{"formula": "Rh(CH₂CHCH₂)₃(ads) → Rh(CH₂CHCH₂)₂(CH₂CHCH)(ads) + H(ads) on Rh(211) at a CO precoverage of 7.3 nm⁻²", "case": "periodic surface cell of 1.78 square nanometres", "xc": "harmonic transition-state theory on optB88-vdW//rev-vdW-DF2", "remark": "the same calculation in rev-vdW-DF2 missed its lab check on clean surfaces' barriers; an adsorbed state may be short-lived; the barrier may be too high, as the path starts above the reactants' lowest state; may be too fast, as any rise to the separated fragments isn't counted", "log₁₀ of the forward rate constant k_f (s⁻¹) at 200 °C": 2.2, "log₁₀ of the forward rate constant k_f (s⁻¹) at 300 °C": 4.0, "log₁₀ of the forward rate constant k_f (s⁻¹) at 400 °C": 5.3}
{"formula": "adsorbed CF₃C(O)CC(CF₃)O → adsorbed CF₂C(O)CC(CF₃)O + adsorbed F on η2-CuAl(001) with Al/Cu termination, lattice axes labelled so that b < c < a", "xc": "harmonic transition-state theory on RPBE//rev-vdW-DF2", "log₁₀ of the forward rate constant k_f (s⁻¹) at 200 °C": 8.8, "log₁₀ of the forward rate constant k_f (s⁻¹) at 300 °C": 9.4, "log₁₀ of the forward rate constant k_f (s⁻¹) at 400 °C": 9.9, "log10 of the reverse rate constant in s⁻¹ at 300 °C, per site at unit coverages": -6.3}
{"formula": "CH₃CH₂I(ads) → C₂H₅(ads) + I(ads) on Mo(110) at a F precoverage of 10.7 nm⁻²", "case": "periodic surface cell of 1.12 square nanometres", "xc": "harmonic transition-state theory on RPBE//rev-vdW-DF2", "remark": "the layer has a lower arrangement that the search missed; the layer rearranges into a higher form than its reference, and a lower one may exist; further bonds break past the saddle", "log₁₀ of the forward rate constant k_f (s⁻¹) at 200 °C": 9.8, "log₁₀ of the forward rate constant k_f (s⁻¹) at 300 °C": 10.3, "log₁₀ of the forward rate constant k_f (s⁻¹) at 400 °C": 10.6}
{"formula": "RuH(PF₃)₃(a) → RuH(PF₃)₂(a) + PF₃(a), RuAl(110), Al/Ru termination", "xc": "harmonic transition-state theory on r2SCAN+rVV10//rev-vdW-DF2", "remark": "the same calculation in rev-vdW-DF2 missed its lab check on barriers; an earlier saddle may be higher; the slab's lower magnetic state isn't used", "log₁₀ of the forward rate constant k_f (s⁻¹) at 200 °C": 9.2, "log₁₀ of the forward rate constant k_f (s⁻¹) at 300 °C": 9.7, "log₁₀ of the forward rate constant k_f (s⁻¹) at 400 °C": 10.1, "log10 of the reverse rate constant in s⁻¹ at 300 °C, per site at unit coverages": 4.1}
{"formula": "reaction ZrCp2Cl2* + H* → ZrCp2Cl* + HCl* on Si-terminated ZrSi2(021) (axes c < a < b)", "xc": "harmonic transition-state theory on r2SCAN+rVV10//rev-vdW-DF2", "remark": "the same calculation in rev-vdW-DF2 missed its lab check on barriers; a lower path, on which other bonds change too, may exist; the barrier may be far too high, as the path may not begin at the reactant's lowest pose", "log10 of the forward rate constant in site⁻¹ s⁻¹ at 200 °C and unit coverages": -7.5, "log10 of the forward rate constant in site⁻¹ s⁻¹ at 300 °C and unit coverages": -3.9, "log10 of the forward rate constant in site⁻¹ s⁻¹ at 400 °C and unit coverages": -1.4, "log10 of the reverse rate constant in s⁻¹ at 300 °C, per site at unit coverages": 10.6}
{"formula": "the reaction Ta(NH3)I5* → Ta(NH2)(HI)I4* on N-terminated ε-TaN(10-11)", "xc": "harmonic transition-state theory on rev-vdW-DF2", "remark": "this method missed its lab check on barriers; the path may rise further; only an estimate, as no saddle converged; further bonds break past the saddle", "log₁₀ of the forward rate constant k_f (s⁻¹) at 200 °C": 1.1, "log₁₀ of the forward rate constant k_f (s⁻¹) at 300 °C": 3.5, "log₁₀ of the forward rate constant k_f (s⁻¹) at 400 °C": 5.1}
{"formula": "reaction Si2Cl6* → 2 SiCl3* on Ni/Si-terminated NiSi(111) precovered with 0.6 iPr-dad per nm²", "case": "1.54 nm² cell, iPr-dad: 1,4-diisopropyl-1,4-diazabutadiene", "xc": "harmonic transition-state theory on optB88-vdW//rev-vdW-DF2", "remark": "the same calculation in rev-vdW-DF2 missed its lab check on clean surfaces' barriers; only an estimate, as no saddle converged; may be too fast, as any rise to the separated fragments isn't counted", "log₁₀ of the forward rate constant k_f (s⁻¹) at 200 °C": 7.6, "log₁₀ of the forward rate constant k_f (s⁻¹) at 300 °C": 8.4, "log₁₀ of the forward rate constant k_f (s⁻¹) at 400 °C": 8.9, "log₁₀ of the reaction probability per gas-surface collision at 300 °C, without blocking by the layer": -1.4}
{"formula": "reaction Ni(acac)2* → Ni(acac)* + acac* on Al/Ni-terminated NiAl(110) precovered with 21.9 Ni per nm²", "case": "1.64 nm² cell, acac: acetylacetonate", "xc": "harmonic transition-state theory on rev-vdW-DF2", "remark": "this method missed its lab check on clean surfaces' barriers; the program warned about an electronic state; only an estimate, as no saddle converged; may be too fast, as any rise to the separated fragments isn't counted", "log₁₀ of the forward rate constant k_f (s⁻¹) at 200 °C": 5.4, "log₁₀ of the forward rate constant k_f (s⁻¹) at 300 °C": 7.0, "log₁₀ of the forward rate constant k_f (s⁻¹) at 400 °C": 8.1}
{"formula": "dissociation of adsorbed HCHO into adsorbed CH₂ and O on Ir(111) at an EtCp precoverage of 1.9 nm⁻²", "case": "periodic surface cell of 1.61 square nanometres", "xc": "harmonic transition-state theory on r2SCAN+rVV10//rev-vdW-DF2", "remark": "the same calculation in rev-vdW-DF2 missed its lab check on clean surfaces' barriers", "log₁₀ of the forward rate constant k_f (s⁻¹) at 200 °C": 3.1, "log₁₀ of the forward rate constant k_f (s⁻¹) at 300 °C": 4.9, "log₁₀ of the forward rate constant k_f (s⁻¹) at 400 °C": 6.1}
{"formula": "loss of H from Mo(N(CH₃)₂)3(NH₃)* to give Mo(N(CH₃)₂)3(NH₂)* + H* on Mo/N-terminated β-Mo₂N(001)", "xc": "harmonic transition-state theory on RPBE//rev-vdW-DF2", "remark": "the barrier may be too low, as DFT didn't follow the whole path", "log₁₀ of the forward rate constant k_f (s⁻¹) at 200 °C": 0.0, "log₁₀ of the forward rate constant k_f (s⁻¹) at 300 °C": 2.1, "log₁₀ of the forward rate constant k_f (s⁻¹) at 400 °C": 3.5, "log10 of the reverse rate constant in s⁻¹ at 300 °C, per site at unit coverages": -8.0}
{"formula": "the reaction Hf(cyclo[CCHCHCHCH])(NH)Cl* → Hf(NH)Cl* + cyclo[CCHCHCHCH]* on Hf/N-terminated HfN(100)", "xc": "harmonic transition-state theory on rev-vdW-DF2", "remark": "this method missed its lab check on barriers; the saddle has no imaginary mode on a rigid slab; a much lower path may exist; DFT didn't follow the whole path", "log₁₀ of the forward rate constant k_f (s⁻¹) at 200 °C": -11.7, "log₁₀ of the forward rate constant k_f (s⁻¹) at 300 °C": -7.3, "log₁₀ of the forward rate constant k_f (s⁻¹) at 400 °C": -4.2, "log10 of the reverse rate constant in s⁻¹ at 300 °C, per site at unit coverages": 1.9}
{"formula": "the reaction Ti(CH3)2Cp2* + H* → Ti(CH3)2(Cp)* + CpH* on N/Ti-terminated TiN(100)", "xc": "harmonic transition-state theory on optB88-vdW//rev-vdW-DF2", "remark": "the same calculation in rev-vdW-DF2 missed its lab check on barriers; only an estimate, as no saddle converged", "log10 of the forward rate constant in site⁻¹ s⁻¹ at 200 °C and unit coverages": -5.7, "log10 of the forward rate constant in site⁻¹ s⁻¹ at 300 °C and unit coverages": -2.5, "log10 of the forward rate constant in site⁻¹ s⁻¹ at 400 °C and unit coverages": -0.2, "log10 of the reverse rate constant in s⁻¹ at 300 °C, per site at unit coverages": -9.0}
{"formula": "the reaction Al(C2H5)2Cl* → Al(C2H5)2* + Cl* on Al/Cu-terminated θ-CuAl2(101)", "xc": "harmonic transition-state theory on rev-vdW-DF2", "remark": "this method missed its lab check on barriers", "log₁₀ of the forward rate constant k_f (s⁻¹) at 200 °C": 11.3, "log₁₀ of the forward rate constant k_f (s⁻¹) at 300 °C": 11.5, "log₁₀ of the forward rate constant k_f (s⁻¹) at 400 °C": 11.7, "log10 of the reverse rate constant in s⁻¹ at 300 °C, per site at unit coverages": 12.4, "log10 of the probability of reaction per surface impingement from the gas at 300 °C": 0.0}
{"formula": "reaction Ru(acac)2(CO)2* → Ru(acac)2(CO)* + CO* on Ru(10-11)", "case": "acac: acetylacetonate", "xc": "harmonic transition-state theory on optB88-vdW//rev-vdW-DF2", "remark": "the same calculation in rev-vdW-DF2 missed its lab check on barriers", "log₁₀ of the forward rate constant k_f (s⁻¹) at 200 °C": 12.1, "log₁₀ of the forward rate constant k_f (s⁻¹) at 300 °C": 12.3, "log₁₀ of the forward rate constant k_f (s⁻¹) at 400 °C": 12.5, "log10 of the reverse rate constant in s⁻¹ at 300 °C, per site at unit coverages": 4.0, "log10 of the probability of reaction per surface impingement from the gas at 300 °C": 0.0}
{"formula": "surface reaction SiH₃Cl* → SiH₂Cl* + H* on silicon-terminated TaSi₂(101̄2) precovered with 7.9 CH₃O/nm²", "case": "periodic surface cell of 1.53 square nanometres", "xc": "harmonic transition-state theory on r2SCAN+rVV10//rev-vdW-DF2", "remark": "the same calculation in rev-vdW-DF2 missed its lab check on clean surfaces' barriers; the surface itself rearranges; an adsorbed state may be short-lived; it may split as it lands; the layer has a lower arrangement that the search missed; the saddle has no imaginary mode on a rigid slab; the search may have missed a lower arrangement of the layer; may include a further rebuilding of the surface; the saddle is mainly another motion than the bond's breaking", "log₁₀ of the forward rate constant k_f (s⁻¹) at 200 °C": 8.9, "log₁₀ of the forward rate constant k_f (s⁻¹) at 300 °C": 9.6, "log₁₀ of the forward rate constant k_f (s⁻¹) at 400 °C": 10.1}
{"formula": "SiH₂Cl₂(ads) → SiH₂Cl(ads) + Cl(ads) on Mo₃Si(110) (Si termination, I precoverage 5.9 nm⁻²)", "case": "periodic surface cell of 1.35 square nanometres", "xc": "harmonic transition-state theory on rev-vdW-DF2", "remark": "this method missed its lab check on clean surfaces' barriers; an adsorbed state may be short-lived; the saddle has no imaginary mode on a rigid slab; the layer rearranges into a higher form than its reference, and a lower one may exist; DFT didn't follow the whole path", "log₁₀ of the forward rate constant k_f (s⁻¹) at 200 °C": -8.5, "log₁₀ of the forward rate constant k_f (s⁻¹) at 300 °C": -5.1, "log₁₀ of the forward rate constant k_f (s⁻¹) at 400 °C": -2.7}